Formula	Method	Remark	Segregation energy from its most stable site in bulk Cu (negative if bound) [eV]
Ru diffusion along the Σ3 (112)[1-10] symmetric tilt grain boundary in fcc Cu	DFT-PBEsol	the same calculation in r2SCAN missed its lab check	-0.08